Simulation summary

- added oxygen atom in amorphous W50Si20N30, mean across simulation cells, at the energetically most favorable site: r²SCAN (remark: a learned potential made the glass) distance from O to the nearest host atom 1.88 Å, coordination number of O 3.3